crystal	symmetry	functional	remark	net moment [μB/atom]
Cu7MgGe8O24	P2/m	r2SCAN	-	0.0
AlZn2AuPo4	#121	r2SCAN+rVV10	-	0.0
Be2CuNi	#225	r2SCAN	-	0.0
Ag2Ba3Li2KPo2Te6	#35	r2SCAN+rVV10	-	0.0
MgTi2O5 (magnesium dititanate)	#36	r2SCAN	-	0.0
Pa2Ir2Sn	P4/mbm	r2SCAN	-	0.0
AlNaS2	#61	r2SCAN+rVV10	-	0.0
WThLi2N4	#7	r2SCAN	-	0.0
Rb2Cs2Se	#111	PBEsol	-	0.0
Sc3B4O	#187	r2SCAN	-	0.0
MoNb2O3	#123	r2SCAN+U	-	0.0
ordered In0.75Ga0.25S	#6	r2SCAN	-	0.0
ZnMg2S3	#36	r2SCAN	-	0.0
Na3PSe4 (sodium tetraselenophosphate)	#114	r2SCAN+rVV10	-	0.0
Tm3O4F	#166	PBEsol	4f moments left out	0.0
Al4AgK3O8	#4	r2SCAN+rVV10	-	0.0
Cs2CuTaSe4	Fddd	r2SCAN	-	0.0
Sc8Tc4Cu3Au	Pm-3m	r2SCAN	-	0.0
Ru7Ta	#187	r2SCAN	-	0.0
CdLu3O	#221	r2SCAN	-	0.0
MoZn3O6	#146	r2SCAN	-	0.0
Bi3In4Sb	#215	r2SCAN+rVV10	-	0.0
Ag4MgBa	#65	r2SCAN	-	0.0
Mn2BeB7	Pm	r2SCAN	-	0.0